formula  space group  case  functional  remark  result
clean (110) face of InAs  -  reaction Al(CH3)3(g) → Al(CH3)2* + CH3* (dissociative adsorption; Al(CH3)2 goes to the As atom and CH3 to the In atom) at two bonded surface atoms (bare In and bare As), surface supercell of 1.57 nm²  RPBE//r²SCAN+rVV10  not checked against measurements  pre-reaction adsorption energy, negative when bound -0.07 eV; reaction energy with the separated reactants as the zero of energy, to the product 0.17 eV
gas-phase dissociation ZrCl2(NEt2) → ZrCl2 + NEt2  -  -  B2GP-PLYP-D3(BJ)//ωB97X-D3(BJ)  not checked against measurements  BDE at 0 K 4.24 eV
splitting of chemisorbed RuCl2(CO)2 into adsorbed RuCl(CO)2 and a chlorine adatom on Al-terminated RuAl(100)  -  -  harmonic transition-state theory on optB88-vdW//rev-vdW-DF2  the same calculation in rev-vdW-DF2 missed its lab check on barriers; the barrier may be too low, as DFT didn't follow the whole path  log10 of the forward rate coefficient in s⁻¹ at 200 °C 11.0; log10 of the forward rate coefficient in s⁻¹ at 300 °C 11.5; log10 of the forward rate coefficient in s⁻¹ at 400 °C 11.9; lg(k_rev/s⁻¹) at 300 °C, site-normalised, unit coverages 3.8
alpha-SnO  #129  silver at an interstitial site  r²SCAN+rVV10 with HSE06 band edges + a hydrogenic model with r²SCAN's band mass  an unsure finite-size correction; a lower state may be missing; less sure for a partly filled d or f shell; this method missed its lab check  transition level ε(0/+) measured from the VBM 0.26 eV; transition level ε(0/+) measured down from the CBM 0.01 eV
gas-phase dissociative ionization e⁻ + SnCl(NMe2)2 → SnCl(NMe2)⁺ + NMe2 + 2 e⁻  -  -  ωB97M-V//ωB97X-D3(BJ)  not checked against measurements; a structure keeps a stray imaginary mode  0 K thermochemical threshold energy 8.50 eV
magnesium interstitial in amorphous MgAl2O4  -  charge state 0, averaged over the lowest-energy site in each cell  r2SCAN meta-GGA  this method missed its lab check; a learned potential made the glass; charge or spin leaves the guest in some cells  shortest interatomic distance from Mg 1.96 angstrom
gas-phase dissociative ionization e⁻ + B(vinyl) → B⁺ + C2H3 + 2 e⁻  -  -  PBE0-D3(BJ)//ωB97X-D3(BJ)  not checked against measurements  0 K thermochemical threshold energy 12.86 eV
asymmetric coincidence-site-lattice boundary Σ23 (5 -14 3)/(-5 -13 6) in bcc Mo, misoriented by 40.5°, with interstitial C  -  MLFF-screened site, rank 43 out of 82 counting from the most stable, areal solute concentration 0.66 atoms/nm²  PBEsol + Landauer transport  the same calculation in r2SCAN missed its lab check on pure metals' clean boundaries  excess specific resistance relative to the clean boundary 0.033 fΩ m²; ASR (area-specific resistance) 0.924 fΩ m²; mean reflection coefficient for electrons arriving from the (5 -14 3) grain 54.0 %; mean reflection coefficient for electrons arriving from the (-5 -13 6) grain 53.5 %; area-normalized Landauer conductance 0.5812 ×10¹⁵ S/m²
SbOBr⁻ formation by electron attachment to gas-phase SbO2Br with loss of a neutral oxygen atom  -  -  CCSD(T)//ωB97X-D3(BJ)  not checked against measurements  0 K thermochemical threshold energy 0.39 eV
SiOCH, modeled as methylated amorphous SiO2 with 2.8 Si-CH3 and 1.4 OH per nm²  -  reaction OH* + pyrrole → NC4H4* + H2O, 1.45 nm² surface unit cell, gas-phase pressure of 10 Pa  transition-state theory on r²SCAN+rVV10  this method missed its lab check on sticking probabilities; one patch of a glass that a learned potential made; the slab may have a lower form  Arrhenius activation energy E_a with the adsorbed state as initial state, T = 250 °C 1.89 eV; log₁₀ of the Arrhenius prefactor for the surface reaction starting from the adsorbed state, in s⁻¹, at 250 °C 11.7; log10[k(250 °C)/s⁻¹] for the adsorbed precursor state reacting -6.4; log10 of the backward rate constant (s⁻¹) at 250 °C -0.8; log10 of the reactive sticking probability at 250 °C -17.0
PH3 on β-Mo2N(001) with both Mo and N atoms in the terminating layer  -  -  rev-vdW-DF2  this method missed its lab check on binding energies  harmonic Gibbs free energy of adsorption at 10 Pa and 200 °C -0.14 eV; harmonic Gibbs free energy of adsorption at 10 Pa and 300 °C 0.08 eV; harmonic Gibbs free energy of adsorption at 10 Pa and 400 °C 0.30 eV
CaZnPb  P63/mmc  r2SCAN structure  HSE06 + Boltzmann transport with a constant mean free path  the same calculation in r2SCAN missed its lab check; the mean Hall coefficient's sign depends on the scattering that is assumed; so anisotropic that a polycrystal's value can lie far from the mean  ordinary R_H at 295 K (H ∥ a, low-field limit, negative if electron-like) -84.2 ×10⁻¹⁰ m³/C; ordinary part of the weak-field Hall coefficient at 295 K for H//c (R_H < 0 if electron-like) -4.26 ×10⁻¹⁰ m³/C; direction-averaged ordinary low-field Hall coefficient R_H at 295 K (negative for electrons) -57.5 ×10⁻¹⁰ m³/C
O vacancy in amorphous In–Ga–O with a cation ratio In:Ga of 1:1  -  simulation cell of 180 atoms, sample ID 2  HSE06 (relaxed in HSE06) + transition-state theory with r²SCAN prefactors  a learned potential made the glass; not checked against measurements; corrected for the glass's own relaxation  common logarithm of the defect's effective diffusion coefficient in cm² s⁻¹, 100 °C, E_F = E_C, trapping at charge 0 included -17.1; common logarithm of the defect's effective diffusion coefficient in cm² s⁻¹, 200 °C, E_F = E_C, trapping at charge 0 included -13.8; common logarithm of the defect's effective diffusion coefficient in cm² s⁻¹, 300 °C, E_F = E_C, trapping at charge 0 included -11.7; common logarithm of the defect's effective diffusion coefficient in cm² s⁻¹, 400 °C, E_F = E_C, trapping at charge 0 included -10.3
a-InGaZnO4 obtained at a quenching rate of 270 K ps⁻¹  -  Zn atom (bonded to 4 O; 3.36 Å from the defect) at an O vacancy holding one H (charge -1; as H on metal; the missing O was bonded to 2 In and 1 Ga; nearest metals Zn at 1.7 Å, In at 2.0 Å, In at 2.5 Å, Zn at 3.0 Å and Ga at 3.5 Å)  r2SCAN meta-GGA  not checked against measurements; a learned potential made the glass; it may ionize in a larger cell; metals trap two of the electrons, and in HSE06 such forms are almost never as stable as charge +1; without the cell's charged background, about 0.2 eV higher per unit of positive charge; with the core hole its sign may differ  Zn 1s XPS binding energy shift (initial-state approximation) referenced to the mean of all Zn sites in the defect-free film -0.29 eV; initial-state Zn 1s core-level shift (CLS) from the same atom's binding energy in the pristine structure -0.10 eV
gas-phase dissociation ZrF4(NMe3)⁺ (in loosely held pieces) → ZrF3(NMe3)⁺ + F  -  -  ωB97M-V//ωB97X-D3(BJ)  not checked against measurements  dissociation energy at 0 K 3.66 eV
the aqueous cleavage of the Si-C bond of Si(OSiH3)3-CH3 (a cluster model of a low-k organosilicate) by HF2⁻  -  3 further explicit waters, etchant at 1 mol/L, associative path  DLPNO-CCSD(T)/CBS//B3LYP-D4 plus ωB97M-V/SMD solvation  this method missed its lab check  reactant-complex free energy at 25 °C, referenced to the free reactants 37.2 kJ mol⁻¹; relative Gibbs energy of TS1 (Si-F formation, 25 °C, separated reactants taken as zero) 68.6 kJ mol⁻¹; free energy of the adduct intermediate relative to the isolated reactants at 25 °C 55.3 kJ mol⁻¹; ΔG of TS2 vs. separated reactants (Si–C cleavage + H transfer, 25 °C) 168.8 kJ mol⁻¹; ΔG of the product complex vs. separated reactants (25 °C) -89.6 kJ mol⁻¹
c-In2O3  -  sulfur incorporated on the oxygen sublattice, charge +3, spin 1/2, about C1 symmetry, nucleus: In with 5 O at 2.07 to 2.20 Å and 1 S at 2.61 Å, 2.61 Å from the atom with the most spin  r²SCAN on HSE06 geometries  this charge is never the stable one  indium-115 quadrupole coupling constant eQV_zz/h 148 MHz; atomic spin population (Voronoi partitioning) -0.004 electrons
atomic C adsorbed on Si-terminated NbSi2(10-12)  -  -  RPBE//rev-vdW-DF2  the same calculation in rev-vdW-DF2 missed its lab check  formation energy relative to CH4(g) and H2(g) 2.16 eV
SiH-covered Ni/Si-terminated NiSi(111)  -  A = 1.16 nm²  RPBE//rev-vdW-DF2  not checked against measurements; lies above a mixture of thinner and denser layers in rev-vdW-DF2  adlayer formation energy per adsorbate at 3.5/nm², with gaseous SiH4 and H2 as reference states -0.43 eV; adlayer formation energy per adsorbate at 5.2/nm², with gaseous SiH4 and H2 as reference states -0.28 eV
gas-phase reaction Zn(NiPr2)2 → Zn(NHiPr)(NiPr2) + propene  -  -  ωB97M(2)//PBE0-D3(BJ)  not checked against measurements  ΔH_298K for the reaction 80.6 kJ mol⁻¹
process e⁻ + Si(NH2)2 → Si(NH2) + NH2⁻ (dissociative attachment, gas phase)  -  -  B2GP-PLYP-D3(BJ)//ωB97X-D3(BJ)  not checked against measurements  0 K thermochemical threshold energy 3.58 eV
P42/nmc tetragonal ZrO2 containing 3.12% magnesium and 6.25% niobium on the metal sites  -  fully relaxed Zr29Nb2MgO64 supercell, one special quasi-random structure  HSE06 hybrid DFT  not checked against measurements  direction-averaged optical permittivity 4.74
polar orthorhombic (Pca21) ZrO2 with Mg on 3.12% of the cation sites and Mo on 3.12% of the cation sites  -  stress-free, one quasi-random Zr30MgMoO64 cell  HSE06 hybrid DFT  not checked against measurements  a-axis lattice parameter 5.296 angstrom; unit-cell edge b 5.052 angstrom; c-axis lattice parameter 5.084 angstrom
reaction 1/2 [RhCl(PF3)2]2(g) + 1/2 HCOOH(g) → Rh(s) + 2 PF3(g) + 1/2 CO2(g) + HCl(g)  -  -  CCSD(T) with measured sublimation enthalpies  -  298 K reaction enthalpy 0.86 eV